- Hf2ZrO (hafnium zirconium oxide) [Cc]: Meep, on r2SCAN+rVV10 image contrast of the mask's dense lines 95.8 %, mask-induced best-focus difference between two pitches 7.2 nm
- V5Ge3 (vanadium germanide) [P6_3/mcm]: Meep, on r2SCAN+rVV10 image contrast of the mask's dense lines 96.0 %, mask-induced best-focus difference between two pitches 5.1 nm
- Y2ScTe4 (yttrium scandium telluride) [C2/m]: Meep, on r2SCAN image contrast of the mask's dense lines 95.9 %, mask-induced best-focus difference between two pitches 6.3 nm
- InSnSb (indium tin antimonide) [P3m1]: Meep, on r2SCAN+rVV10 image contrast of the mask's dense lines 93.0 %, mask-induced best-focus difference between two pitches 16.6 nm
- rutile IrO2: Meep, on r2SCAN image contrast of the mask's dense lines 99.9 %, mask-induced best-focus difference between two pitches 9.9 nm
- TiWCu [P4/nmm]: Meep, on r2SCAN image contrast of the mask's dense lines 91.1 %, mask-induced best-focus difference between two pitches 9.9 nm
- Y3InN (yttrium indium nitride) [Pm-3m]: Meep, on r2SCAN image contrast of the mask's dense lines 93.5 %, mask-induced best-focus difference between two pitches 12.0 nm
- ordered Mg0.5Cd0.5GeAs2 [I-4]: Meep, on r2SCAN with the gap of HSE06 image contrast of the mask's dense lines 93.2 %, mask-induced best-focus difference between two pitches 8.7 nm
- Au3Cd intermetallic [Pm-3m]: Meep, on r2SCAN image contrast of the mask's dense lines 97.8 %, mask-induced best-focus difference between two pitches 6.9 nm
- Fe2PdAl2B2 (iron palladium aluminum boride) [Cmmm]: Meep, on r2SCAN image contrast of the mask's dense lines 97.2 %, mask-induced best-focus difference between two pitches 5.5 nm
- Pr3Ni4Si4 (praseodymium nickel silicide) [Immm]: Meep, on r2SCAN image contrast of the mask's dense lines 94.7 %, mask-induced best-focus difference between two pitches 6.6 nm
- Ba3Sn4Bi [I4/mcm]: Meep, on r2SCAN+rVV10 image contrast of the mask's dense lines 93.7 %, mask-induced best-focus difference between two pitches 15.0 nm